| Formula | Symmetry | Case | Functional | Result |
|---|---|---|---|---|
| Pt₅CdSi | P4/mmm, tetragonal | - | SG4 | elastic stiffness constant C33 305.6 GPa; elastic stiffness constant C44 71.06 GPa; Poisson's ratio (Voigt–Reuss–Hill average) 0.358; polycrystalline P-wave velocity 4.358 km/s; S-wave velocity of the polycrystalline material 2.049 km/s; Debye temperature Θ_D from the average sound velocity 275.0 K |
| LaPt₂Zn₂ | I4/mmm, tetragonal | - | vdW-DF2 | elastic stiffness constant C33 121.6 GPa; elastic stiffness constant C44 23.70 GPa; Poisson's ratio (Voigt–Reuss–Hill average) 0.384; polycrystalline P-wave velocity 3.409 km/s; S-wave velocity of the polycrystalline material 1.480 km/s; Debye temperature Θ_D from the average sound velocity 179.3 K |
| Ga2S2Te | R-3m | - | rev-vdW-DF2 | elastic stiffness constant C33 39.60 GPa; elastic stiffness constant C44 6.08 GPa; Poisson's ratio (Voigt–Reuss–Hill average) 0.332 |
| ZrAgAl | P6̄2m, hexagonal | - | r2SCAN meta-GGA | elastic stiffness constant C33 174.6 GPa; elastic stiffness constant C44 76.41 GPa; Poisson's ratio (Voigt–Reuss–Hill average) 0.292; polycrystalline P-wave velocity 5.465 km/s; S-wave velocity of the polycrystalline material 2.960 km/s; Debye temperature Θ_D from the average sound velocity 370.5 K |
| MgPb3Sn2Se6 | P3m1 | - | r2SCAN meta-GGA | elastic stiffness constant C33 84.47 GPa; elastic stiffness constant C44 41.79 GPa; Poisson's ratio (Voigt–Reuss–Hill average) 0.273; polycrystalline P-wave velocity 3.677 km/s; S-wave velocity of the polycrystalline material 2.056 km/s; Debye temperature Θ_D from the average sound velocity 226.4 K |
| NbMnGa | P63/mmc | - | DFT-LDA | elastic stiffness constant C33 331.9 GPa; elastic stiffness constant C44 56.51 GPa; maximum local spin moment 2.061 μ_B; magnetocrystalline anisotropy K per atom (K > 0 for an easy axis) 0.012 meV atom⁻¹; E_MCA/V (easy axis positive) 0.144 MJ/m³; orbital moment m_orb of the most strongly magnetic element 0.052 μ_B |
| ordered RbGeP₀.₅As₀.₅ | P3m1, trigonal | - | SOGGA11 | elastic stiffness constant C33 56.47 GPa; elastic stiffness constant C44 14.83 GPa; Poisson's ratio (Voigt–Reuss–Hill average) 0.238; polycrystalline P-wave velocity 3.735 km/s; S-wave velocity of the polycrystalline material 2.191 km/s; Debye temperature Θ_D from the average sound velocity 234.3 K |
| SrCd2Sb2 | P-3m1 | on the lattice of SrCd2As2 | DFT (PBEsol) | elastic stiffness constant C33 109.2 GPa; elastic stiffness constant C44 12.37 GPa; Poisson's ratio (Voigt–Reuss–Hill average) 0.393; polycrystalline P-wave velocity 3.919 km/s; S-wave velocity of the polycrystalline material 1.646 km/s; Debye temperature Θ_D from the average sound velocity 189.3 K |